First-principles data

[r²SCAN+U] FeZrO4 [P21/c]: computed direct gap E_g^dir = 1.14 eV
[r²SCAN+rVV10] rhombohedral ordered CuSe0.2S0.8 [R-3m]: net magnetization = 0.00 Bohr magnetons per atom
[r2SCAN] zinc-blende MgSe: E(NaCl-type) − E(this structure) = 6 meV/atom
[r2SCAN] triclinic SrRu2SiBi2 [P1]: formation energy per atom = -0.49 eV atom⁻¹
[r²SCAN+rVV10] rhombohedral LiAsF6 [R-3]: atomic volume = 11.0 Å³/atom
[r²SCAN+rVV10] tetragonal yttrium copper aluminum phosphide YCuAlP [P4/nmm]: mass density = 4.59 g/cm³, E_hull (compound itself excluded from the hull) = 227 meV/atom, cohesion energy = 4.77 eV atom⁻¹, D(E_F) = 0.38 per eV per atom
[r2SCAN] tetragonal zirconium telluride ZrTe(112) slab [I41md]: surface formation energy = 1.09 J/m2
[BEEF-vdW] monoclinic palladium arsenide Pd5As3 [P21/m], compare: mixture: energy of formation ΔE_f at the BEEF-vdW level = -0.310 eV atom⁻¹, formation energy uncertainty from the BEEF-vdW ensemble = 0.083 eV atom⁻¹, uncertainty in the energy above the competing-phase mixture = 16 meV/atom, fraction of ensemble samples in which its formation from the competing phases is energetically favourable = 56 %
[r2SCAN] triclinic intermetallic LaFe4Al8 [P1]: largest atom-resolved magnetic moment = 2.93 μB
[r²SCAN+rVV10] trigonal chromium tin telluride Cr2SnTe5 [P3m1] (remark: the magnetic order is undecided): net magnetization = 0.76 Bohr magnetons per atom
[r²SCAN+rVV10] monoclinic bismuth niobium oxide BiNbO3 [P21/c]: atomic volume = 15.7 Å³/atom
[r2SCAN] triclinic CaCoCrWSe6 [P-1]: formation energy per atom = -0.86 eV atom⁻¹
[r²SCAN+rVV10] monoclinic FeCoRhSbAs4 [P21/c]: mass density = 7.51 g/cm³, E_hull (compound itself excluded from the hull) = 150 meV/atom, cohesion energy = 4.07 eV atom⁻¹, D(E_F) = 0.19 per eV per atom
[r²SCAN with spin-orbit coupling in second variation] hexagonal intermetallic ThFe3Ni2 [P6/mmm]: μ_orb of the most magnetic atom (r2SCAN) = 0.039 μB
[r2SCAN] rhombohedral Ti6Se7S2 [R-3]: formation energy per atom = -1.36 eV atom⁻¹
[r²SCAN0] monoclinic CsPO3 [P21/c]: net magnetization = 0.00 Bohr magnetons per atom